formula	space group	system	method	result
orthorhombic Ba2ZnBiAs	Cmc21, orthorhombic	-	r2SCAN+rVV10	reflectance (450 nm) 43 %; reflectance (550 nm) 42 %; reflectance (633 nm) 40 %; reflectance (650 nm) 40 %
orthorhombic LaScTe3	Pnma, orthorhombic	-	r2SCAN+rVV10	energy above hull 28 meV/atom; cohesive energy 4.84 eV/atom; density 6.24 g/cm³; formation energy with spin-orbit coupling -1.637 eV/atom
orthorhombic TaW3Mo8	Immm, orthorhombic	-	r2SCAN meta-GGA	reflectance (450 nm) 58 %; reflectance (550 nm) 56 %; reflectance (633 nm) 59 %; reflectance (650 nm) 60 %
monoclinic SrAg2NiF6	P21/c, monoclinic	-	r2SCAN+U	energy above hull 62 meV/atom; density 5.48 g/cm³
tetragonal La2Pd4Al3Sn	P-4m2, tetragonal	-	r2SCAN meta-GGA	mean Bader basin volume (La) 22.3 Å³; mean Bader basin volume (Pd) 26.7 Å³; mean Bader basin volume (Al) 10.4 Å³; mean Bader basin volume (Sn) 22.0 Å³
monoclinic NaIn2PaTe4	P2/m, monoclinic	-	r2SCAN+rVV10	plasma frequency 1.62 eV; rms Fermi velocity 2.80 ×10⁵ m/s; resistivity times mean free path 57.9 ×10⁻¹⁶ Ω m²; lowest plasma frequency 0.31 eV; highest plasma frequency 2.14 eV; resistivity times mean free path along best axis 33.6 ×10⁻¹⁶ Ω m²
Ti4Cr4Si7	I4/mmm	-	r2SCAN meta-GGA	states at the Fermi level per eV per atom of its element (Ti 3d) 1.02; states at the Fermi level per eV per atom of its element (Cr 3d) 0.73; states at the Fermi level per eV per atom of its element (Si 3p) 0.12
CsGdMo2O8	P2/c	-	r2SCAN meta-GGA	energy above hull 0.0 meV/atom; cohesive energy 5.85 eV/atom; density 5.12 g/cm³
tetragonal KLi2SrH5	P4/mmm, tetragonal	-	r2SCAN meta-GGA	distance to the next valence band 1.32 eV
rhombohedral Hf4PdC3	R-3m, rhombohedral	-	r2SCAN meta-GGA	shear modulus 106 GPa; Young's modulus 270 GPa; Poisson ratio 0.28; density 12.6 g/cm³; hydrostatic bulk modulus 200 GPa; universal anisotropy index 0.68
orthorhombic Y4SiCBi	Cmcm, orthorhombic	-	r2SCAN meta-GGA	absorption of a small sphere in water (400 to 700 nm) 14 μm²/μm³; absorption of a small sphere in water (700 to 1350 nm) 7.7 μm²/μm³
AuIn8Bi2	C2/m	-	r2SCAN meta-GGA	interband ε2 (0.5 eV) 116; interband ε2 (0.75 eV) 85; interband ε2 (1 eV) 72; interband ε2 (1.25 eV) 55; interband ε2 (1.5 eV) 40; interband ε2 (2 eV) 24
monoclinic hafnium(IV) bromide (HfBr4)	P2/c, monoclinic	-	r2SCAN+rVV10	nearest neighbours (Hf–Br) 2.46 Å
Rb3TaS4	Pnma	-	r2SCAN+rVV10	nearest neighbours (Ta–S) 2.27 Å; nearest neighbours (Rb–S) 3.25 Å
hexagonal Sc4SbN2S	P-6m2, hexagonal	Sb-121 Mossbauer data	r2SCAN meta-GGA	isomer shift against InSb (Sb) -0.27 mm/s; quadrupole coupling (Sb) 12.74 mm/s; field gradient Vzz (Sb) -29.0 ×10²¹ V/m²; field gradient's asymmetry (Sb) 0.00
Ca5Mo2N7	P-1	-	r2SCAN meta-GGA	elastic constant (C11) 165 GPa; elastic constant (C12) 48.1 GPa; elastic constant (C13) 55.8 GPa; elastic constant (C22) 153 GPa; elastic constant (C23) 56.3 GPa; elastic constant (C33) 143 GPa